First-principles data

LDA+U run on CrMnBO4 (Pnma) finished: spin-spiral twist rate from the generalised Bloch theorem = 0 ° per nm
r2SCAN meta-GGA run on ordered ScVSn0.5Ge0.5 (I4mm) finished: D_calc = 5.47 g/cm³, E_compound − E_competing phases = 58 meV per atom, energy of cohesion = 4.65 eV per atom, N(E_F) = 0.39 per eV per atom
r2SCAN+U run on Na2Ni2S3O12 (C2/c) finished: atomic volume = 12 A^3/atom
r2SCAN meta-GGA run on GaMn3C (Pm-3m) finished: formation energy = -0.2 eV per atom
r2SCAN+rVV10 run on potassium metavanadate (Pbcm) finished: bulk modulus = 37 GPa; vs observed: bulk modulus 84.7 GPa (single crystal, isothermal, linear P-V fit, single-crystal XRD)
optB86b-vdW run on AuSe2 (Pbca), no spin finished: formation energy = 0.1 eV per atom
r2SCAN meta-GGA run on Sr4O3 (R-3m) finished: D_calc = 4.44 g/cm³, E_compound − E_competing phases = 104 meV per atom, energy of cohesion = 4.69 eV per atom, N(E_F) = 0.30 per eV per atom
r2SCAN+U run on Mn2GeWO6 (P1) finished: formation energy = -2.0 eV per atom
r2SCAN meta-GGA run on La2AlWN5 (P-1) finished: D_calc = 6.65 g/cm³, E_compound − E_competing phases = 63 meV per atom, energy of cohesion = 6.21 eV per atom
r2SCAN+rVV10 run on Sn2BeN2 (Pm) finished: net magnetization = 0.0 Bohr magnetons per atom
r2SCAN meta-GGA run on TiV3S4 (P-3m1) finished: D_calc = 4.32 g/cm³, E_compound − E_competing phases = 43 meV per atom, energy of cohesion = 5.17 eV per atom
r2SCAN meta-GGA run on Al3B (P-3) finished: D_calc = 2.73 g/cm³, E_compound − E_competing phases = 137 meV per atom, energy of cohesion = 4.13 eV per atom, N(E_F) = 0.29 per eV per atom
r2SCAN meta-GGA run on Ti3Ru2Os2Sb2 (R-3m) finished: shear modulus G = 31 GPa, Young's modulus of elasticity = 78 GPa
r2SCAN+U run on copper metaborate (P-1) finished: largest atomic magnetic moment = 0.73 μ_B, μ_0M_s = 0.00 T, energy advantage of parallel spin alignment over the best alternative arrangement = -8 meV per magnetic atom
r2SCAN meta-GGA run on BeMn3Nb3SiP (P-6) finished: net magnetization = 0.0 Bohr magnetons per atom
r2SCAN meta-GGA run on RhAl3O6 (R3) finished: atomic volume = 9 A^3/atom
r2SCAN+rVV10 run on V3As2Se3 (P21/m) (remark: the magnetic order is undecided) finished: largest atomic magnetic moment = 2.02 μ_B, μ_0M_s = 0.22 T, absolute DOS spin polarization at E_F = 45 %
r2SCAN meta-GGA run on Ti6MnAs (Pm-3) finished: atomic volume = 16 A^3/atom
r2SCAN meta-GGA run on PbSi6 (Cmmm) finished: net magnetization = 0.0 Bohr magnetons per atom
r2SCAN meta-GGA run on IrNiMnScY (Pbcm) finished: energy advantage of parallel spin alignment over the best alternative arrangement = -39.5 meV per magnetic atom
PBEsol+DMFT at 600 K with a fixed double counting run on C14 Mn2Ti finished: smaller of the magnetic-ion shares of the valence and conduction band edge states in DMFT, taken as 0 when no gap exists or a wide band sets it = 0.00 %
r2SCAN+U run on Mn6NiMg7O14 (P4mm) finished: atomic volume = 10 A^3/atom
r2SCAN meta-GGA run on Tb2Fe2Si2C (C2/m) finished: D_calc = 7.50 g/cm³, E_compound − E_competing phases = -43 meV per atom, N(E_F) = 0.33 per eV per atom
r2SCAN meta-GGA run on Cu7Ni (Fm-3m) finished: D_calc = 9.27 g/cm³, E_compound − E_competing phases = 6 meV per atom, energy of cohesion = 3.98 eV per atom, N(E_F) = 0.30 per eV per atom